Task: estimate the LAK on r2SCAN geometries result for c-SrTiO₃:Mo (Pm-3m) with Mo_Ti on 6.25% of Ti sites, 1.0×10²¹ cm⁻³ (periodic array of neutral dopants, at the undoped r2SCAN lattice, site symmetry m-3m, no spin-orbit coupling) (remark: not checked against measurements; another form is close in energy, and other methods may prefer it; its carriers are neither clearly free nor bound).
Answer: calculated VBM-referenced mean energy of the in-gap impurity band (IB) for majority spin 2.19 eV, calculated E_bottom(in-gap impurity band, majority spin) − EV 1.96 eV, calculated upper limit of the majority-spin band of impurity gap states above the valence-band maximum (VBM) 2.38 eV, occupancy of the majority-spin in-gap impurity band 67 %, Mo contribution to the majority-spin impurity band in the band gap 56 % and percentage of the dopant-induced majority-spin band in the gap residing on the atoms next to molybdenum 14 %

Task: estimate the rev-vdW-DF2 result for the band of the Co-C stretch of C bonded to Co, O and three Rh (mixed with the skeletal bend at Rh bonded to C, O and 9 Rh; the lower in wavenumber of 2 such; one mode per cell) at the reacting site after the step CoCp(CO)2 → Co(C5H5)(CO)* + CO* on bare Rh(111) (1.0 nm² cell) (remark: not checked against measurements; the product may have lower forms).
Answer: infrared intensity per cell for polarization perpendicular to the surface 2.9 km/mol

Task: estimate the r2SCAN meta-GGA result for an O atom (bonded to 1 In and 2 Ga; 2.81 Å from the defect) at an O vacancy holding two H (charge +2; as one H on metal and a hydroxyl; the missing O was bonded to 2 In and 2 Zn; nearest metals In at 2.1 Å, In at 2.1 Å, Zn at 2.2 Å, Zn at 2.5 Å and Ga at 3.4 Å) in non-crystalline InGaZnO₄ formed by cooling at 3 kelvin per picosecond (remark: such values missed their lab check; a learned potential made the glass).
Answer: C_Q(¹⁷O) 5.60 MHz and asymmetry parameter η of the electric field gradient tensor 0.17

Task: estimate the rev-vdW-DF2 result for O₃ adsorbed on a (211) iridium surface already carrying 1.6 ethylcyclopentadienyl ligands per square nanometer (slab cell with a surface area of 1.82 nm²) (remark: this method missed its lab check on clean surfaces; includes a transfer of charge that depends on the cell, and is probably overstated; an adsorbed state may be short-lived; only a state on top of the layer, and a chemisorbed one may have been missed; it may split as it lands).
Answer: binding energy to the surface (negative if bound) -0.89 eV

Task: estimate the dielectric-dependent range-separated hybrid r2SCAN result for Mn interstitial inside the layer of free-standing monolayer 2H-MoSe₂.
Answer: most stable charge state for EF at midgap 0.00 e, most positive stable charge state 1 e and most negative stable charge state -1 e

Q: What does r2SCAN on r2SCAN+rVV10 geometries give for intact adsorbed (3-aminopropyl)triethoxysilane on amorphous SiO₂ surface at a coverage of 4.1 F atoms per nm² (adsorbed at a surface density of 0.69 × 10¹⁴ per cm²) (remark: one small patch, and a learned potential made the glass; the surface is metastable, as it has a lower form)?
A: The ΔE_vac (adsorbate-covered minus adsorbate-free surface) is -0.98 eV.

Q: What does r2SCAN molecular dynamics give for one impact of a neutral 15 eV Ar atom on Si₃N₄ (amorphous, with F and NH, rearranged) (impinging along the normal, 0.1 Å off the middle of the widest gap between top atoms, lateral distances 0.24 Å to H sitting 1.7 Å below the top and 0.37 Å to N sitting 2.5 Å below the top, 0 K slab, depths referenced to the host's top atom (positive below, negative above)) (remark: the total energy wasn't well conserved; one trajectory, not a mean; a learned potential made the glass)?
A: The potential energy gained by the system at time 57.1 fs is 9.12 eV, the potential energy gained by the system at time 79.5 fs is 8.34 eV, the potential energy gained by the system at time 117.5 fs is 7.13 eV, the potential energy gained by the system at time 172.4 fs is 6.02 eV, the potential energy gained by the system at time 195 fs is 5.07 eV and the potential energy gained by the system at time 237.7 fs is 3.83 eV.

Q: What does rev-vdW-DF2 give for an antiparallel bilayer of GaSe-type AlS on GaS midway between AbbA BaaB and AbbA CbbC stacking (sites lettered from the bottom, anions in capitals, strained to a common lattice) (remark: not checked against measurements)?
A: The E_rel vs. AbbA BaaB stacking is 12.81 meV per unit cell, the van der Waals gap (distance between facing atomic planes) is 3.267 angstrom and the electrostatic potential step Δφ across the slab (vacuum above minus below) is 25.9 mV.

Task: estimate the RPBE on r2SCAN geometries result for one impact of a neutral 25 eV Kr atom on F-terminated Si(100)-(2×1) (one F per dimer atom) (vertical incidence, aimed 0.1 Å from the highest Si, line passing 0.59 Å from an F at z = +1.5 Å and 0.10 Å from an Si at z = 0 (z up from the top), slab 0 K, at the projectile's peak force) (remark: not checked against measurements; one trajectory, not a mean).
Answer: potential energy relative to the slab at rest and the projectile at infinity 6.02 eV

Q: What does r2SCAN on HSE06 geometries give for a substitutional Ni impurity at the Si site (Ni_{Si}) in zinc-blende Si₀.₅Ge₀.₅ (space group F4̄3m) (an ordered alloy, charge -2, spin 1, about C3v symmetry, nucleus: Ge with 1 Ni at 2.33 Å and 3 Si at 2.39 to 2.41 Å, 2.33 Å from the atom with the most spin, mean of 3 alike) (remark: the isotropic part lacks core polarization)?
A: The isotropic hyperfine coupling A_iso of the ⁷³Ge nucleus is -34.2 MHz and the b(⁷³Ge) (hyperfine tensor with A∥ = a + 2b) is -2.18 MHz.

Task: estimate the G0W0@ωB97X-D3(BJ)//ωB97X-D3(BJ) result for gaseous SbH2(NiPr2) (name: (diisopropylamido)dihydridoantimony).
Answer: negative of the energy of occupied level 1 relative to vacuum, counted from the highest, degenerate levels grouped 8.0 eV

Task: estimate the r2SCAN meta-GGA result for a Rh interstitial defect (Rhᵢ) in ZrN (space group Fm3̄m) (remark: not checked against measurements; it pushes an atom of N off its site).
Answer: dissolution energy of Rh, referenced to bulk Rh 7.72 eV

Q: What does r2SCAN meta-GGA give for an O atom (bonded to 3 Zn; 3.17 Å from the defect) at interstitial H (charge +1; as a hydroxyl; nearest metals Ga at 2.5 Å, Zn at 2.6 Å, In at 3.0 Å, Zn at 3.0 Å and Zn at 3.1 Å) in amorphous 1:3:6 indium-gallium-zinc oxide (remark: not checked against measurements; a learned potential made the glass; without the cell's charged background, about 0.2 eV higher per unit of positive charge; with the core hole its sign may differ)?
A: The O 1s binding energy shift without final-state effects, relative to the O average in the defect-free film is -0.45 eV and the initial-state O 1s core-level binding energy shift relative to the same atom in the defect-free structure is 0.03 eV.

Q: What does HSE06 ΔSCF on r2SCAN+rVV10 geometries give for an F atom (in a molecule with no bond to the surface; bonded to S; F-S 1.55 Å; one of 2 alike) of intact adsorbed SF4 on amorphous Al₂O₃ surface with OH at an areal density of 7.2 nm⁻² (adsorbed at a surface density of 0.90 × 10¹⁴ per cm²) (remark: not checked against measurements; one small patch, and a learned potential made the glass; the surface is metastable, as it has a lower form; partly dissociated, with a bond stretched by over 18%; at best metastable, as a reacted form is lower; less sure, as electrons probably drifted into a level that the hole pulls down)?
A: The F 1s chemical shift referenced to F bonded to S in gas-phase SF₄ (F–S 1.56 Å) is -0.29 eV.

Q: What does RPBE on r2SCAN geometries give for a Zn interstitial defect (Znᵢ) in MoC (space group P6̄m2) (remark: not checked against measurements)?
A: The dissolution energy of Zn, referenced to bulk Zn is 6.75 eV.

Q: What does RPBE give for a C dangling bond (backed by three Si) near the interface of SiO2 on the polar faces of 4H-SiC (0.8 Å into the 4H-SiC from interface 2, the C face, (000-1), of 4H-SiC against SiO2, total charge 0, reaction: C-H → bare C + H in a nearby bond) (remark: one path at one site in one model; the same calculation in HSE06 missed its lab check)?
A: The Ea,fwd is 3.53 eV, the Ea,rev is 0.11 eV and the energy of reaction (final minus initial state) is 3.42 eV.

Q: What does transition-state theory on r2SCAN+rVV10 give for a single lead adatom on a bare TiN(100) surface (remark: this method missed its lab check on barriers; the program warned about an electronic state)?
A: The single-path hopping rate in the most favorable direction at 25 °C is 59 s⁻¹, the single-path hopping rate in the most favorable direction at 100 °C is 6800 s⁻¹, the single-path hopping rate in the most favorable direction at 250 °C is 1.5e+06 s⁻¹ and the single-path hopping rate in the most favorable direction at 400 °C is 3e+07 s⁻¹.

Q: What does a mean-field microkinetic model on r2SCAN+rVV10//rev-vdW-DF2 (worse than guessing on published processes) give for thermal-mode ALD Co on Co(0001) (precursor: Co(CH₂CHCH₂)(CO)₃, co-reactant: O₂) (doses: 10 Pa for 2 s then 100 Pa for 10 s, with 5 s purges) (remark: this model missed its lab check; the growth of metal is probably false, as such processes give oxides; the model has no sink for the precursor's carbon, so any that stays limits growth; saturation is unsure, as dense layers rebuild the surface; self-limited growth, with solid C favoured)?
A: The net Co GPC at 100 °C is 3.0 atoms/nm².

Task: estimate the r2SCAN-D4/SMD//B3LYP-D4 result for the aqueous cleavage of the Si-N bond of Si(OSi(OH)3)(OH)2-NHSiH3 (a cluster model of nitride with silica on it) by HO2⁻ (keeping its O-O bond) (associative pathway, 3 additional explicit waters, etchant concentration 1 mol/L) (remark: this method missed its lab check).
Answer: ΔG(separated reactants → product complex) at 25 °C -47.0 kJ mol⁻¹

Task: estimate the binary-encounter-Bethe (BEB) theory on G0W0 levels//ωB97X-D3(BJ) result for gaseous HfCl(OMe)3 (name: chlorotrimethoxohafnium) (remark: not checked against measurements).
Answer: rate coefficient for ionization by electron impact (Maxwell–Boltzmann distribution, k_BT_e = 2 eV) 4.4e-16 m³/s, rate coefficient for ionization by electron impact (Maxwell–Boltzmann distribution, k_BT_e = 3 eV) 3.9e-15 m³/s, rate coefficient for ionization by electron impact (Maxwell–Boltzmann distribution, k_BT_e = 5 eV) 2.7e-14 m³/s and rate coefficient for ionization by electron impact (Maxwell–Boltzmann distribution, k_BT_e = 10 eV) 1.5e-13 m³/s

Q: What does r2SCAN meta-GGA give for cleavage on the (001) plane of Rh2Si (space group Pnma) (Co2Si-type structure, axes b < a < c, cut between atomic planes 0.80 Å apart, with Rh outermost on both sides) (remark: r2SCAN probably overstates the clean faces' magnetism)?
A: The rigid decohesion energy at an opening of 1.05 Å is 2.530 J/m2, the rigid decohesion energy at an opening of 1.4 Å is 3.244 J/m2, the rigid decohesion energy at an opening of 1.9 Å is 3.936 J/m2, the rigid decohesion energy at an opening of 2.6 Å is 4.427 J/m2, the rigid decohesion energy at an opening of 3.6 Å is 4.677 J/m2 and the unrelaxed cleavage energy at full separation is 4.761 J/m2.

Task: estimate the DD-PBE0 on r2SCAN+rVV10 geometries result for (Dy, H) co-doped rutile TiO₂ (1 Ti-site Dy and 1 interstitial H in 16 f.u.) (relaxed to zero stress, lowest-energy configuration sampled, SG P1) (remark: not checked against measurements; the rutile cell can't hold a distortion that may lower it; 4f levels left out).
Answer: calculated VBM–CBM gap 3.19 eV

Task: estimate the LAK on r2SCAN geometries result for a Zn atom (bonded to 4 O; 3.50 Å from the defect) at interstitial H (charge +1; as a hydroxyl; nearest metals Ga at 2.5 Å, In at 2.5 Å, Ga at 2.8 Å, Zn at 2.9 Å and In at 2.9 Å) in amorphous In-Ga-Zn oxide (In:Ga:Zn = 2:1:3) (remark: such values missed their lab check; a learned potential made the glass).
Answer: ⁶⁷Zn quadrupolar coupling constant C_Q -19.3 MHz

Q: What does r2SCAN meta-GGA give for Sr-doped, O-deficient tetragonal Hf₀.₅Zr₀.₅O₂ (P42/nmc) with Sr on 3.12% of cation sites and compensating vacancies on 1.56% of O sites (epitaxially strained to the (001) plane of the polar phase at -1% biaxial strain, in its own lowest-energy orientation, single Zr₁₆Hf₁₅SrO₆₃ SQS) (remark: the same calculation in r2SCAN+rVV10 missed its lab check; the tetragonal cell has distorted in this method)?
A: The energy above the polar Pca2_1 film is 39.9 meV per formula unit.

Task: estimate the r2SCAN ΔSCF result for a Ga atom (with a share of the trapped electrons; neighbours O at 1.85, 1.93 and 2.05 Å; nearest metal Zn at 2.54 Å; 1.77 Å from the defect) at an O vacancy holding one H (charge -1; as H on metal; the missing O was bonded to 2 Ga and 2 Zn; nearest metals Ga at 1.8 Å, Zn at 2.1 Å, Zn at 2.1 Å, Ga at 2.4 Å and Ga at 3.3 Å) in amorphous Ga-Zn mixed oxide with a molar Ga-to-Zn ratio of 2:1 (remark: not checked against measurements; a learned potential made the glass; metals trap two of the electrons; includes a lasting rearrangement of the glass; without the cell's charged background, about 0.2 eV higher per unit of positive charge).
Answer: Ga 2p binding energy relative to the average for gallium in the defect-free film -0.74 eV

Task: estimate the PBE0-D3(BJ) result for the gas-phase reaction LaCp2(OtBu) → LaCp2 + OtBu (remark: not checked against measurements).
Answer: ΔrS(298 K, 1 bar) 175 J/(mol K)

Task: estimate the r2SCAN molecular dynamics result for the recoil ejection of C from the surface of freestanding 1LG (25° off-normal (outward) kick at a random open azimuth to the topmost C with 3 C-C bonds to the surface, 22.07 eV, one trajectory, 3.91 nm² cell, 0 K).
Answer: magnetization integrated over the atomic spheres of the C at 3.43 fs 0.00 μ_B, magnetization integrated over the atomic spheres of the C at 6.77 fs 0.00 μ_B, magnetization integrated over the atomic spheres of the C at 10.79 fs 0.25 μ_B, magnetization integrated over the atomic spheres of the C at 14.86 fs 0.50 μ_B, magnetization integrated over the atomic spheres of the C at 20.75 fs 0.76 μ_B and magnetization integrated over the atomic spheres of the C at 27.84 fs 0.92 μ_B

Q: What does DD-PBE0 on r2SCAN geometries give for a single Au impurity in carbon-doped silicon oxide (SiCOH) with 25% CH₂ bridging (mean over the most stable site of each cell) (remark: not checked against measurements; the glass is a bond-switching model)?
A: The acceptor level (-1/0) above Ev is 4.45 eV.

Q: What does transition-state theory with Eckart tunneling on ωB97M-V//ωB97X-D3(BJ) give for the gas-phase reaction of Ti(CH₃)Cl₃ with (CH₃)₂NNH₂ to form Ti(CH₃N(CH₃)NH)Cl₃ by proton transfer and CH₄ elimination (remark: this method missed its lab check on rates)?
A: The base-10 logarithm of the limiting high-pressure rate constant k∞ in cm³ molecule⁻¹ s⁻¹ at 100 °C is -21.8, the base-10 logarithm of the limiting high-pressure rate constant k∞ in cm³ molecule⁻¹ s⁻¹ at 200 °C is -20.7, the base-10 logarithm of the limiting high-pressure rate constant k∞ in cm³ molecule⁻¹ s⁻¹ at 300 °C is -19.9 and the base-10 logarithm of the limiting high-pressure rate constant k∞ in cm³ molecule⁻¹ s⁻¹ at 400 °C is -19.3.

Q: What does RPBE give for Co substituting for Sc at the coincidence interface of Al3Sc(111) with Ta-terminated WC-type TaN(0001) (one solute atom per 0.87 nm², matched at 1:4 surface cells, rotated by 0°, TaN strained by -1.6% and -1.6%) (remark: not checked against measurements; an idealized interface, with no sites tried inside the TaN)?
A: The min E_seg vs. substitutional solute in bulk Al₃Sc (E_seg < 0: segregation favored) is -0.40 eV.

Q: What does r2SCAN meta-GGA give for a substitutional P impurity at the C site next to a substitutional Mg impurity at the Si site (P_{C}–Mg_{Si}) in 4H-SiC (on the quasi-cubic site of C and the quasi-cubic site of Si, net spin 2 μB at charge +1 and 1 μB at charge 0) (remark: the spin is unsure; such values missed their lab check)?
A: The full width at half maximum of the emission band at 0 K for electron capture at charge +1 is 0.30 eV.

Task: estimate the r2SCAN+rVV10 + harmonic transition-state theory on rescaled rev-vdW-DF2 geometries and vibrations result for nitrogen outdiffusion at the niobium (110) surface (nitrogen at 1.6 atoms/nm², resurfacing from the most favorable site at most 2.15 Å deep to the most favorable surface site) (remark: the same calculation in rev-vdW-DF2 missed its lab check).
Answer: log₁₀ rate constant (s⁻¹) at 200 °C 3.9, log₁₀ rate constant (s⁻¹) at 300 °C 5.5 and log₁₀ rate constant (s⁻¹) at 400 °C 6.6